DFT results

Crystal & Space group & Case & Functional & Remark & Result \\
\hline
interstitial O2 molecule in amorphous In-Ga-Zn oxide (In:Ga:Zn = 2:1:2) & - & in the configuration beside a void that for defect charge 0 is triplet-state O2, one oxygen atom having a 2.57 Å bond to indium and the other no bond to a metal & HSE06 & a learned potential made the glass; not checked against measurements, and a related check on crystals missed; one site in one model & E_CBM - E(0/2-) 0.56 eV; E_CBM - E(0/-) 0.81 eV; E_CBM - E(-/2-) 0.31 eV \\
(2×1)-reconstructed Si0.5Ge0.5(100) surface with each dimer atom terminated by one chlorine atom & - & etch step (*Ge)SiCl3 + *Ge-Cl → *Ge-*Ge + SiCl4(g), where the two that stay were already bonded before the step (SiCl4 leaving, with a neighbour's Cl; once the site has reacted with 2 HCl), at the Si atom initially coordinated to three Cl at 2.03, 2.03 and 2.04 Å and one Ge at 2.43 Å, breaking the 2.43 Å bond, 1.22 nm² supercell & rev-vdW-DF2//r2SCAN+rVV10 & r2SCAN+rVV10 missed its lab check on desorption; a better way to the gas may need less; includes the strain of a crowded layer; may include the relief of strain in an etched pit; one random arrangement of the alloy & desorption energy E_des of the volatile product 0.53 eV \\
perovskite-type SrZrO3 & - & biaxially strained (111) film, ε = -2%, space group P21/c, pseudo-cubic frame with a ≤ b ≤ c & PBEsol & the same calculation in r2SCAN+rVV10 missed its lab check; r2SCAN+rVV10 missed a lab check of how strain shifts anatase's soft mode & frequency of the a-polarised soft phonon 120 cm-1; b-axis soft-mode frequency 195 cm-1; c-axis soft-mode frequency 195 cm-1; relative weight of the soft mode in the phonon part of the permittivity (E ∥ a) 0.19; fraction of the b-axis ionic permittivity due to the soft mode 0.19; soft-mode share of the c-axis lattice permittivity 0.19 \\
the reaction Si2H6* + F* → SiH3SiH2* + HF* on Ir(111) precovered with 11.6 F per nm² & - & 1.03 nm² cell & harmonic transition-state theory on rev-vdW-DF2 & this method missed its lab check on clean surfaces' barriers; a pose with a barely broken bond is lower; an adsorbate has partly split; an adsorbed state may be short-lived; it may split as it lands; only an estimate, as no saddle converged; may be too fast, as any rise to the separated fragments isn't counted & log10 of the forward rate coefficient in s⁻¹ per surface site at 200 °C, for unit coverages of the reactants 8.5; log10 of the forward rate coefficient in s⁻¹ per surface site at 300 °C, for unit coverages of the reactants 9.3; log10 of the forward rate coefficient in s⁻¹ per surface site at 400 °C, for unit coverages of the reactants 9.8 \\
fifth transition state in the aqueous cleavage of the Si-N bond of Si(NH2)3-N(SiH3)2 (a cluster model of silicon nitride) by HF with acetic acid & - & 3 further explicit waters, etchant at 1 mol/L, its parts already together, associative path; at this point: H transfer & B3LYP-D4/C-PCM & - & distance between the central Si and the leaving N 1.936 Å; magnitude of the imaginary wavenumber 980 cm-1 \\
Si(100)-(2×1), with one H on each dimer atom & - & band of the rock of CH2 bonded to C and N (mixed with the rock of CH3 bonded to C; one mode per cell) at the reacting site after the step Si-H* + Hf(NEtMe)4 → Si-NEtMe* + HfH(NEtMe)3, 1.2 nm² cell & r2SCAN+rVV10 & not checked against measurements; this method's intensities are noisy on Si and Ge, and weak ones by twofold or more; the product may have lower forms & IR intensity per cell with the field normal to the surface 2.4 km/mol \\
unsupported slab model of β-Ga2O3(100) built from 6 cation layers of the C2/m crystal & - & Miller indices referred to a 12.2 × 3.0 × 5.8 Å cell, 2×1 surface cell, 1 H2O adsorbed per 35 Å² cell on each surface & one-shot HSE06 on r2SCAN+rVV10 orbitals and geometries & not checked against measurements; sensitive to the arrangement of H & ionisation energy change ΔIE from the bare film (bulk band-edge reference, two-face average) -0.78 eV \\
2H-MoS2 & P6_3/mmc & scandium substituting for molybdenum & r2SCAN+rVV10 with HSE06 band edges & less sure for a partly filled d or f shell; a charge may not be stable; an unsure finite-size correction; this method missed its lab check & E(2-/3-) - E_VBM 1.45 eV; E_CBM - E(2-/3-) 0.03 eV \\